Computed values

PBE gives monoclinic SnGeSi4N8 (space group #6) (+1.2% [100] uniaxial strain) a cell volume per atom of 12.0 Å3/atom.

LDA predicts that cubic ruthenium rhodium nitride (Ru3RhN) (space group #221) has a cell volume per atom of 12.1 Å3/atom.

PBE gives ZrSiC2 (space group R3m) an a-axis lattice constant of 3.314 angstrom, a cell length c of 16.98 angstrom, a calculated density of 4.419 g/cm^3, a mean nearest-neighbor separation of 1.983 angstrom, a distance from carbon to the closest atom in its first coordination shell of 1.904 angstrom and a maximum first-shell bond length around carbon of 2.260 angstrom.

PET-OMat-S (machine-learned potential) predicts that Fe2PtNi5 (space group Pmmm) has a cell volume per atom of 11.7 Å3/atom.

HSEsol gives tetragonal Mn2Ba2OSe2F2 (space group #139) (ferromagnetic) a maximum atom-resolved spin moment of 4.497 μB.

PBE gives cubic magnesium zinc aluminum oxide (MgZnAl4O8) (space group #216) (at a pressure of 10 GPa) a calculated Eg of 4.70 eV.

PBEsol gives orthorhombic lead aluminum niobium oxide (Pb2AlNbO6) (space group #25) (at the lattice parameters of Pb2TiNbO6) a mean nearest-neighbor separation of 2.048 angstrom and a mean bond length between the Al site and its 6 nearest neighbours of 1.991 angstrom.

PET-OMat-S (machine-learned potential) predicts that orthorhombic bismuth nitride (Bi3N5) (space group #44) has a GH of 27.37 GPa, a Hill Young's modulus EH of 74.74 GPa, a Hill-averaged Poisson ratio of 0.366, a longitudinal acoustic velocity (polycrystalline average) of 3.727 km s⁻¹, a transverse acoustic velocity vT in polycrystalline form of 1.715 km s⁻¹ and a θD from elastic constants of 230.5 K.